Computed values

tetragonal W5Si3 [I4/mcm], W excess of 0.2 at.% by RPBE + transition-state theory with r2SCAN vibrations (remark: the same calculation in r2SCAN missed its lab check on diffusion in compounds; leaves out a mechanism that could be faster; a lower path may exist) => diffusion activation energy Q in the c direction at 300 °C for net transport of entire formula units (not tracer diffusion) 3.21 eV, base-10 logarithm of the formula-unit diffusion coefficient for net, non-tracer transport parallel to c, in cm²/s, at 100 °C -43.8, base-10 logarithm of the formula-unit diffusion coefficient for net, non-tracer transport parallel to c, in cm²/s, at 300 °C -28.7, base-10 logarithm of the formula-unit diffusion coefficient for net, non-tracer transport parallel to c, in cm²/s, at 400 °C -24.5
wurtzite-type Al0.75Sc0.25N with gallium substituted on 16.7% of the cation sites, (0001) layer biaxially strained by +1%, one Al28Sc12Ga8N48 quasirandom cell, no configurational averaging by DFT-PBEsol (remark: the same calculation in r2SCAN+rVV10 missed its lab check) => thickness-extensional coupling factor squared, k_t² 18.5 %
cubic Sc4Ir7Si6 [Im-3m], r2SCAN-relaxed structure by PBEsol + Boltzmann transport with a constant relaxation time (remark: the same calculation in r2SCAN missed its lab check on Hall coefficients for a constant mean free path; the mean Hall coefficient's sign depends on the scattering that is assumed) => ordinary RH (295 K, B → 0) -0.780 ×10⁻¹⁰ m³/C
cadmium impurity at the CSL Σ9 (221)[1-10] symmetric tilt boundary in fcc aluminum, substitutional at the most compressed Al site, one solute per 0.96 nm² by DFT (r2SCAN) (remark: this method missed its lab check) => segregation energy from substitutional solution in bulk aluminum (negative when the solute is bound) 0.03 eV